According to r²SCAN, an O atom (bonded to 2 In, 1 Ga and 1 Zn; 3.41 Å from the defect) at interstitial H (charge +1; as a hydroxyl; nearest metals Ga at 2.4 Å, Zn at 2.5 Å, In at 2.9 Å, Zn at 2.9 Å and Zn at 3.0 Å) in amorphous InGaZnO4 of low density (5.24 g/cm³) (remark: such values missed their lab check; a learned potential made the glass; includes a lasting rearrangement of the glass) has a ¹⁷O quadrupolar coupling constant C_Q of 2.08 MHz and a quadrupole asymmetry parameter η of 0.78.